DFT results

Compound	Case	Functional	Remark	Result
wurtzite-structure ZnO with 41.7% of its cation sites occupied by Mg	zero external stress, single Zn₂₈Mg₂₀O₄₈ SQS cell, lowest-lying free (unconstrained) switching path found, 48-f.u. cell	r²SCAN	not checked against measurements; its saddle is one of uniform reversal	polarization switching barrier 47.6 meV per formula unit
lanthanum- and silicon-doped Pca2_1 ZrO₂ with the two dopants on 6.25% and 3.12% of the cation sites respectively and 1.56% of the O sites vacant for charge compensation	stress-free, single Zr₂₉La₂SiO₆₃ special quasirandom structure, collective polarization reversal through the Pbcm intermediate with oxygen crossing the cation planes	LDA	not checked against measurements	polarization switching barrier 118.7 meV per formula unit; energy difference between the reversed and initial states at fixed dopant positions 29.1 meV per formula unit; c-axis spontaneous polarization, half the polarization change on switching 74.3 μC cm⁻²
Hf₀.₅Zr₀.₅O₂ (polar orthorhombic Pca2₁) doped with Bi on 18.8% of the cation sublattice and charge-balanced by vacancies on 4.69% of O sites	zero external stress, one special quasi-random Hf₁₃Zr₁₃Bi₆O₆₁ cell, domain-wall-free switching with interchange of the spacer and polar layers	HSE06 on r²SCAN+rVV10 geometries	not checked against measurements; includes an atom's hop to another site	polarization switching barrier 44.1 meV per formula unit
Hf₀.₅Zr₀.₅O₂ (polar orthorhombic Pca2₁) doped with Ca on 3.12% of the cation sublattice and charge-balanced by vacancies on 1.56% of O sites	(111) film with εxx = εyy = +3% in the film plane, one Zr₁₆Hf₁₅CaO₆₃ SQS supercell, homogeneous reversal via space group Pbcm, O atoms traversing the cation planes	LDA	not checked against measurements	polarization switching barrier 162.7 meV per formula unit; energy difference between the reversed and initial states at fixed dopant positions -1.4 meV per formula unit; c-axis spontaneous polarization, half the polarization change on switching 72.3 μC cm⁻²
Hf₀.₅Zr₀.₅O₂ (polar orthorhombic Pca2₁) doped with Ga on 6.25% of the cation sublattice and charge-balanced by vacancies on 1.56% of O sites	film orientation (001), biaxial strain +1%, one Hf₁₅Zr₁₅Ga₂O₆₃ SQS, switching path: uniform, via tetragonal	LDA	not checked against measurements; the tetragonal structure is distorted	polarization switching barrier 43.7 meV per formula unit; energy difference between the reversed and initial states at fixed dopant positions 33.9 meV per formula unit; c-axis spontaneous polarization, half the polarization change on switching 45.2 μC cm⁻²
wurtzite-structure Al₀.₈₃Sc₀.₁₇N with 16.7% of its cation sites occupied by Y	zero external stress, single Al₃₂Sc₈Y₈N₄₈ SQS cell, lowest-lying free (unconstrained) switching path found, 48-f.u. cell	HSE06 on r²SCAN+rVV10 geometries	not checked against measurements	polarization switching barrier 40.6 meV per formula unit
wurtzite-structure GaN with 8.33% of its cation sites occupied by Y	zero external stress, single Ga₄₄Y₄N₄₈ SQS cell, lowest-lying free (unconstrained) switching path found, 48-f.u. cell	r²SCAN+rVV10	not checked against measurements	polarization switching barrier 101.7 meV per formula unit
wurtzite-structure GaN with 50% of its cation sites occupied by Y	zero external stress, single Ga₂₄Y₂₄N₄₈ SQS cell, lowest-lying free (unconstrained) switching path found, 48-f.u. cell	r²SCAN	not checked against measurements	polarization switching barrier 37.6 meV per formula unit
wurtzite-structure AlN with 4.17% of its cation sites occupied by Cr	zero stress, one Al₄₆Cr₂N₄₈ SQS supercell, coherent switching path through the planar layered-hexagonal structure	LDA	not checked against measurements	polarization switching barrier 161.1 meV per formula unit; energy difference between the reversed and initial states at fixed dopant positions 0.0 meV per formula unit
lanthanum- and titanium-doped Pca2_1 Hf₀.₅Zr₀.₅O₂ with the two dopants on 6.25% and 3.12% of the cation sites respectively and 1.56% of the O sites vacant for charge compensation	zero external stress, single Zr₁₅Hf₁₄La₂TiO₆₃ SQS cell, lowest-lying free (unconstrained) switching path found, 32-f.u. cell	HSE06 on r²SCAN+rVV10 geometries	not checked against measurements	polarization switching barrier 16.5 meV per formula unit
polar orthorhombic (Pca21) ZrO2 with Ba on 3.12% of the cation sites and compensating vacancies on 1.56% of the O sites	stress-free, one quasi-random Zr31BaO63 cell, lowest unconstrained path found for polarization reversal in 32 formula units	LDA	not checked against measurements	polarization switching barrier 43.3 meV per formula unit
HfO₂ (polar orthorhombic Pca2₁) doped with Ca on 3.12% of the cation sublattice and charge-balanced by vacancies on 1.56% of O sites	film orientation (111), biaxial strain +3%, one Hf₃₁CaO₆₃ SQS, switching path: uniform, via tetragonal	GGA-PBEsol	not checked against measurements; the tetragonal structure is no minimum here, so the path may pass by others	polarization switching barrier 29.6 meV per formula unit; energy difference between the reversed and initial states at fixed dopant positions 5.1 meV per formula unit; c-axis spontaneous polarization, half the polarization change on switching 39.9 μC cm⁻²
ZrO₂ (Pca2₁) doped with Ce at 6.25% of the cation sublattice	film orientation (001), biaxial strain -1%, one Zr₃₀Ce₂O₆₄ SQS, switching path: uniform, via tetragonal	r²SCAN	not checked against measurements	polarization switching barrier 34.0 meV per formula unit; energy difference between the reversed and initial states at fixed dopant positions 2.7 meV per formula unit; c-axis spontaneous polarization, half the polarization change on switching 52.4 μC cm⁻²
polar orthorhombic (Pca21) HfO2 with Ce on 6.25% of the cation sites	(001) film at -2% biaxial strain, one quasi-random Hf30Ce2O64 cell, uniform polarization reversal with oxygen crossing the cation planes, through Pbcm	GGA-PBEsol	not checked against measurements	polarization switching barrier 140.0 meV per formula unit; energy difference between the reversed and initial states at fixed dopant positions -0.2 meV per formula unit; c-axis spontaneous polarization, half the polarization change on switching 68.7 μC cm⁻²
Hf₀.₅Zr₀.₅O₂ (polar orthorhombic Pca2₁) doped with Sc on 6.25% of the cation sublattice and charge-balanced by vacancies on 1.56% of O sites	(001) film, equibiaxial strain +2%, one SQS realization (Hf₁₅Zr₁₅Sc₂O₆₃), lowest unconstrained path found for polarization switching in 32 f.u.	LDA	not checked against measurements; the path passes a structure below both polar states	polarization switching barrier 19.4 meV per formula unit
wurtzite-structure Al₀.₆₇Sc₀.₃₃N with 16.7% of its cation sites occupied by Ga	(0001) film, equibiaxial strain +1%, one SQS realization (Al₂₄Sc₁₆Ga₈N₄₈), lowest unconstrained path found for polarization switching in 48 f.u.	GGA-PBEsol	not checked against measurements	polarization switching barrier 65.0 meV per formula unit
polar orthorhombic (Pca21) HfO2 with Be on 6.25% of the cation sites and compensating vacancies on 3.12% of the O sites	stress-free, one quasi-random Hf30Be2O62 cell, lowest unconstrained path found for polarization reversal in 32 formula units	GGA-PBEsol	not checked against measurements	polarization switching barrier 39.2 meV per formula unit
AlN (wurtzite), Zn content 4.17% and Si content 4.17% of cation sites	zero stress, one Al₄₄Zn₂Si₂N₄₈ SQS supercell, coherent switching path through the planar layered-hexagonal structure	GGA-PBEsol	not checked against measurements	polarization switching barrier 218.2 meV per formula unit; energy difference between the reversed and initial states at fixed dopant positions 0.7 meV per formula unit; c-axis spontaneous polarization, half the polarization change on switching 134.8 μC cm⁻²
polar orthorhombic (Pca21) HfO2 with Gd on 6.25% of the cation sites and Nb on 6.25% of the cation sites	stress-free, one quasi-random Hf28Gd2Nb2O64 cell, uniform polarization reversal with the polar and spacer layers swapping roles	r²SCAN+rVV10	not checked against measurements; another path to the same state is lower	polarization switching barrier 79.6 meV per formula unit
wurtzite-structure AlN with 16.7% of its cation sites occupied by In	(0001) film, +2% biaxial strain, Al₄₀In₈N₄₈ SQS cell, homogeneous polarization switching via the h-BN-like structure	r²SCAN	not checked against measurements	polarization switching barrier 372.6 meV per formula unit; energy difference between the reversed and initial states at fixed dopant positions 0.1 meV per formula unit; c-axis spontaneous polarization, half the polarization change on switching 121.3 μC cm⁻²
polar orthorhombic (Pca21) Hf0.5Zr0.5O2 with Ge on 6.25% of the cation sites	(111) film at +2% biaxial strain, one quasi-random Hf15Zr15Ge2O64 cell, uniform polarization reversal through the tetragonal structure	r²SCAN	not checked against measurements; the tetragonal structure is distorted	polarization switching barrier 22.8 meV per formula unit; energy difference between the reversed and initial states at fixed dopant positions 15.8 meV per formula unit; c-axis spontaneous polarization, half the polarization change on switching 33.4 μC cm⁻²
ZrO₂ (Pca2₁) doped with Ge at 6.25% of the cation sublattice	(001) film, equibiaxial strain +2%, one SQS realization (Zr₃₀Ge₂O₆₄), lowest unconstrained path found for polarization switching in 32 f.u.	GGA-PBEsol	not checked against measurements; the path passes a structure below both polar states; its saddle is one of uniform reversal	polarization switching barrier 0.4 meV per formula unit
Hf₀.₅Zr₀.₅O₂ (polar orthorhombic, No. 29) doped with Nb on 6.25% of cation sites and N on 3.12% of anion sites	zero external stress, single Hf₁₅Zr₁₅Nb₂O₆₂N₂ SQS cell, lowest-lying free (unconstrained) switching path found, 32-f.u. cell	GGA-PBEsol	not checked against measurements	polarization switching barrier 49.6 meV per formula unit
HfO₂ (polar orthorhombic Pca2₁) doped with Be on 3.12% of the cation sublattice and charge-balanced by vacancies on 1.56% of O sites	zero external stress, one special quasi-random Hf₃₁BeO₆₃ cell, domain-wall-free switching with interchange of the spacer and polar layers	GGA-PBEsol	not checked against measurements; another path to the same state is lower	polarization switching barrier 82.0 meV per formula unit